Q: What does RPBE ΔSCF on r²SCAN+rVV10 geometries give for a C atom (in C5MoO5; bonded to O and Mo, and to 3 Co of the surface; one of 2 alike) of reacted Mo(CO)6 (split into C5MoO5 (on Co) and CO (on Co)) on Co(0001) (clean surface) (coverage 1.19 × 10¹⁴ cm⁻²) (remark: its lab check passed, but had no case like this; other products may be lower)?
A: The C 1s BE (vs. E$_{F}$, one-point calibration to experiment) is 285.13 eV.

Task: estimate the rev-vdW-DF2//r²SCAN+rVV10 result for Hf(OEt)4 adsorbed on hydroxylated monoclinic ZrO2(-111), with 4.5 bridging OH per nm² (adsorbed without dissociation, 0.56/nm²) (remark: not checked against measurements; counts from the monomer, though the vapour can be largely dimers; a bond of the surface opens).
Answer: adsorption energy (negative if bound) -3.64 eV

Q: What does rev-vdW-DF2//r²SCAN+rVV10 give for HCl adsorbed on a bare GaAs(110) slab (adsorbed without dissociation, 0.74/nm²) (remark: the same calculation in r2SCAN+rVV10 missed its lab check; at best metastable, as a reacted form is lower in r2SCAN+rVV10)?
A: The adsorption energy (negative if bound) is -0.25 eV.

Task: estimate the r²SCAN+rVV10 result for a surface Cu atom (bonded to 9 Cu, and to Cl of the adsorbate; 0.1 Å above the adsorbate-free surface's top heavy atom; one of 6 alike) beside reacted GaCl3 (split into ClGa (on Cu) and 2 × Cl (on Cu)) on Cu(111) (clean surface) (coverage 1.14 × 10¹⁴ cm⁻²) (remark: other products may be lower).
Answer: d$_{min}$(Cu–Cu) 2.46 Å, longest Cu-Cu bond distance 2.59 Å and Cu–Cl bond length to the adsorbate 2.39 Å